Calculated properties

| Formula | Symmetry | System | Functional | Remark | Result |
|---|---|---|---|---|---|
| tetragonal CaCoAuSi₂ | I4̄m2 | - | HSE06 hybrid DFT | - | density of states within about 0.4 eV of the Fermi energy 0.285 states/eV per atom; degree of spin polarisation around EF -9.82 %; maximum atom-resolved spin moment 1.949 μB |
| orthorhombic TaNbN₂ | Pbcm | 2/2 SL | DFT (PBEsol) | - | density of states within about 0.4 eV of the Fermi energy 0.199 states/eV per atom; Voigt–Reuss–Hill shear modulus 220.2 GPa; VRH Young's modulus 546.6 GPa; Voigt-Reuss-Hill Poisson ratio ν_VRH 0.241; longitudinal sound velocity vl (polycrystalline) 7.334 km s⁻¹; aggregate shear-wave velocity VS 4.283 km s⁻¹ |
| AlGaSnBi2 | P4/mmm | 2 + 2 superlattice | r2SCAN meta-GGA | doubtful: it relaxed to a cell whose proportions differ from the given one's by over 8% | density of states within about 0.4 eV of the Fermi energy 0.476 states/eV per atom |
| orthorhombic SrCaAu₂Zn₂ | Pmc2₁ | 1/1 SL | DFT (PBEsol) | - | density of states within about 0.4 eV of the Fermi energy 0.553 states/eV per atom |
| Ta2WFe | P4/mmm | - | HSE12s | - | density of states within about 0.4 eV of the Fermi energy 0.648 states/eV per atom; degree of spin polarisation around EF 9.41 %; maximum atom-resolved spin moment 2.897 μB |
| orthorhombic BaSrIr₂ | Pmc2₁ | - | LAK | - | density of states within about 0.4 eV of the Fermi energy 0.479 states/eV per atom |
| orthorhombic Pd₃Cu₂Sb | Cmmm | - | vdW-DF2 | - | density of states within about 0.4 eV of the Fermi energy 0.357 states/eV per atom |
| Hf4InGaC2 | R-3m | 1 + 1 superlattice | WC | - | density of states within about 0.4 eV of the Fermi energy 0.296 states/eV per atom |
| hexagonal BaCaSi₄ | P6/mmm | 1/1 SL | DFT-LDA | - | density of states within about 0.4 eV of the Fermi energy 0.470 states/eV per atom |
| orthorhombic Hf₂Zr₂RuRh₃ | Amm2 | 1/1 SL | MS0 | - | density of states within about 0.4 eV of the Fermi energy 0.431 states/eV per atom |
| orthorhombic Zr₂Al | Cmcm | - | r2SCAN+SOC | - | density of states within about 0.4 eV of the Fermi energy 0.848 states/eV per atom |
| tetragonal Ni₂PdPtSi₂ | P4mm | 1/1 SL | DFT (PBEsol) | - | density of states within about 0.4 eV of the Fermi energy 0.201 states/eV per atom |
| tetragonal CaYSeS | P4mm | 2/2 SL | r2SCAN+SOC | - | density of states within about 0.4 eV of the Fermi energy 0.288 states/eV per atom |
| trigonal TiNbC | P3m1 | 1/1 SL | PBEsol+D3(BJ)-ATM | - | density of states within about 0.4 eV of the Fermi energy 0.756 states/eV per atom |
| tetragonal Os₂MnCoSn₈ | P42₁2 | 2/2 SL | r2SCAN meta-GGA | - | density of states within about 0.4 eV of the Fermi energy 0.493 states/eV per atom; degree of spin polarisation around EF -31.28 %; maximum atom-resolved spin moment 3.332 μB |
| BaCaAu6Ga2 | P4mm | 1 + 1 superlattice | AM05 | - | density of states within about 0.4 eV of the Fermi energy 0.406 states/eV per atom |